DFT results

Ni2VPO7 (Cm) by GGA-PBEsol => frequency of the lowest Γ-point optical mode (negative values denote imaginary frequencies) 131.1 cm-1
Nb1 Ti2 Zn1 (Fm$\bar{3}$m, No. 225) by PET-OMat-S (machine-learned potential) => frequency of the lowest Γ-point optical mode (negative values denote imaginary frequencies) 162.6 cm-1
Ge7 Pd5 (I4mm, No. 107) by GGA-PBEsol => frequency of the lowest Γ-point optical mode (negative values denote imaginary frequencies) 62.10 cm-1
Ag1 Au1 Cu4 (F$\bar{4}$3m, No. 216) by HSE => frequency of the lowest Γ-point optical mode (negative values denote imaginary frequencies) 55.28 cm-1
Ba1 Cd1 Pt4 (F$\bar{4}$3m, No. 216), +2% (001) biaxial strain by r²SCAN => frequency of the lowest Γ-point optical mode (negative values denote imaginary frequencies) 51.27 cm-1
LiBaSrO6I (R3) by GGA-PBEsol => frequency of the lowest Γ-point optical mode (negative values denote imaginary frequencies) 10.59 cm-1, average electronic part of the relative permittivity 3.802, orientationally averaged refractive index in the long-wavelength limit 1.950, n$_{e}$ − n$_{o}$ -0.001
V4MoC4 (I4/m) by HSE => frequency of the lowest Γ-point optical mode (negative values denote imaginary frequencies) 123.2 cm-1
S5 Sb4 (P2$_{1}$, No. 4) by r²SCAN+D3(BJ) => frequency of the lowest Γ-point optical mode (negative values denote imaginary frequencies) 24.35 cm-1